Calculated properties

- BiGaO3 (space group R3c), (11-20) surface: r2SCAN E_surf 1.1 J m-2
- monoclinic Cu3Zn2O5 (space group P2/m): r2SCAN (remark: the magnetic order is undecided) magnetization M 0.1 μB/atom
- triclinic Cu2RuS3 (space group P1): r2SCAN+rVV10 density ρ 6.16 g/cm^3, decomposition energy (negative if stable) 60 meV/atom, cohesive energy Ec 4.45 eV per atom
- Y2ScNi2Bi5 (space group C2/m): r2SCAN+rVV10 density ρ 8.98 g/cm^3, decomposition energy (negative if stable) 23 meV/atom, cohesive energy Ec 4.19 eV per atom, electronic DOS g(EF) 0.13 per eV per atom